Simulation summary

Q: What does r2SCAN meta-GGA give for Pd9FeTe2 (P4/mmm)?
A: The net spin moment is 0.0 μB per atom.

Q: What does r2SCAN meta-GGA give for Gd4GeO8 (Pnma)?
A: The net spin moment is 0.0 μB per atom.

Task: estimate the r2SCAN meta-GGA result for CoZr2PTe (P63/mmc).
Answer: net spin moment 0.0 μB per atom

Q: What does r2SCAN meta-GGA give for Sc3Te (Pnma)?
A: The net spin moment is 0.0 μB per atom.

Q: What does r2SCAN+rVV10 give for TiCrCs2S4 (Fddd)?
A: The net spin moment is 0.5 μB per atom.

Q: What does r2SCAN meta-GGA give for AgNi12Mn3 (P4/mmm)?
A: The net spin moment is 1.2 μB per atom.

Task: estimate the r2SCAN meta-GGA result for CeCuMgS3 (P21/m).
Answer: net spin moment 0.2 μB per atom

Q: What does r2SCAN meta-GGA give for FeNb4Si (P4/mcc)?
A: The net spin moment is 0.0 μB per atom.

Task: estimate the r2SCAN+rVV10 result for PuPb3Na2Se6 (C2/m).
Answer: net spin moment 0.0 μB per atom

Task: estimate the r2SCAN meta-GGA result for Zn3Fe (Pm-3m).
Answer: net spin moment 0.6 μB per atom

Q: What does r2SCAN+rVV10 give for PuTl2Te2O8 (P-1)?
A: The net spin moment is 0.0 μB per atom.

Q: What does r2SCAN+rVV10 give for Cs2NaCu2Cl6 (C2/m)?
A: The net spin moment is 0.1 μB per atom.

Task: estimate the r2SCAN meta-GGA result for PaSc2Li2Se6 (C2/m).
Answer: net spin moment 0.1 μB per atom

Task: estimate the r2SCAN meta-GGA result for In3Y12La (P4/mmm).
Answer: net spin moment 0.0 μB per atom

Q: What does r2SCAN+rVV10 give for OsNaOCl4 (C2/m)?
A: The net spin moment is 0.0 μB per atom.

Q: What does r2SCAN+rVV10 give for PaCa3Na2Te6 (C2/m)?
A: The net spin moment is 0.0 μB per atom.

Task: estimate the r2SCAN meta-GGA result for IrRhCo (Imm2).
Answer: net spin moment 0.7 μB per atom

Task: estimate the r2SCAN meta-GGA result for Rh2FeW (P4/mmm).
Answer: net spin moment 0.5 μB per atom

Task: estimate the r2SCAN meta-GGA result for MgNb5Rh6 (P2/m).
Answer: net spin moment 0.0 μB per atom

Task: estimate the r2SCAN meta-GGA result for ZnCo2Mn (P4/mmm).
Answer: net spin moment 0.0 μB per atom

Q: What does r2SCAN meta-GGA give for Cs2RbEuF6 (P21/c)?
A: The net spin moment is 0.6 μB per atom.

Q: What does r2SCAN meta-GGA give for MnFe5Co6 (Immm)?
A: The net spin moment is 2.4 μB per atom.

Task: estimate the r2SCAN meta-GGA result for RaReF6 (R-3m).
Answer: net spin moment 0.4 μB per atom

Task: estimate the r2SCAN meta-GGA result for MnPt4Zn5 (Pmma).
Answer: net spin moment 0.0 μB per atom

Q: What does r2SCAN+rVV10 give for C8H3ClN3OS4 (Pna21)?
A: The net spin moment is 0.0 μB per atom.

Q: What does r2SCAN+rVV10 give for PuScCl5 (C2/c)?
A: The net spin moment is 0.9 μB per atom.

Q: What does r2SCAN+rVV10 give for Cs2ReI6 (Fm-3m)?
A: The net spin moment is 0.0 μB per atom.

Q: What does r2SCAN+U+rVV10 give for VMgKBr6 (C2/c)?
A: The net spin moment is 0.2 μB per atom.

Task: estimate the r2SCAN meta-GGA result for PuGd2O6 (P-3m1).
Answer: net spin moment 1.8 μB per atom

Q: What does r2SCAN meta-GGA give for Ce5Rh4 (Pnma)?
A: The net spin moment is 0.5 μB per atom.

Q: What does r2SCAN meta-GGA give for Ru3Cr2V3 (Immm)?
A: The net spin moment is 0.0 μB per atom.

Q: What does r2SCAN+U give for Rb2Mn(SO4)2·6H2O (P21/c)?
A: The net spin moment is 0.2 μB per atom.